{"compound": "Cs2RuF6", "space_group": "P-3m1", "method": "PBEsol", "magnetization M [μ_B/atom]": 0.22}
{"compound": "rhombohedral AlRh3Gd2", "space_group": "R-3m", "system": "P = 2.5 GPa", "method": "r2SCAN", "magnetization M [μ_B/atom]": 2.38}
{"compound": "FeCo2Ga3", "space_group": "P4/mmm", "system": "+2% biaxial strain in the (001) plane", "method": "r2SCAN", "magnetization M [μ_B/atom]": 0.46}
{"compound": "GdScSi", "space_group": "I4/mmm", "system": "+3% biaxial strain in the (001) plane", "method": "PBEsol+SOC", "magnetization M [μ_B/atom]": 2.60}
{"compound": "CoAl4Ni2Cu", "space_group": "P4mm", "method": "r2SCAN", "magnetization M [μ_B/atom]": 0.08}
{"compound": "orthorhombic Ni4Co2Fe3Mn", "space_group": "Pmm2", "method": "HSE03", "magnetization M [μ_B/atom]": 2.00}
{"compound": "tetragonal MnLi2SiSe4", "space_group": "I-42m", "system": "(001) biaxial strain, ε = +0.75%", "method": "HSE06", "magnetization M [μ_B/atom]": 0.62}
{"compound": "hexagonal Ni4BaO7", "space_group": "P63/m", "method": "HSE06", "magnetization M [μ_B/atom]": 0.33}
{"compound": "orthorhombic Co6Mn5Ge", "space_group": "Immm", "system": "+2% strain along [001], no Poisson relaxation", "method": "r2SCAN", "magnetization M [μ_B/atom]": 1.75}
{"compound": "Ba3Mn2S6", "space_group": "I4/mmm", "system": "spins alternating (110) planes", "method": "HSE06", "magnetization M [μ_B/atom]": 0.02}
{"compound": "orthorhombic Ni6RhMn", "space_group": "Fmmm", "method": "r2SCAN", "magnetization M [μ_B/atom]": 1.10}
{"compound": "ZrTiVS6", "space_group": "Cm", "method": "rVV10", "magnetization M [μ_B/atom]": 0.11}